DFT results

amorphous SiO2 with 4.1 OH per nm², surface O atom (bonded to Si, and to S of the adsorbate; accepting an H bond from O; 0.9 Å below the adsorbate-free surface's top heavy atom) beside reacted SO2 (inserted into a surface Si-O bond), coverage 0.69 per nm² by PBEsol ΔSCF on r2SCAN+rVV10 geometries (remark: its lab check passed, but had no case like this; one small patch, and a learned potential made the glass; the surface is metastable, as it has a lower form; other products may be lower) → binding energy Eb of the oxygen 1s level with respect to the vacuum level of the surface without adsorbates (calibrated to one measured line) 538.80 eV, O 1s core-level shift with respect to the substrate line 0.64 eV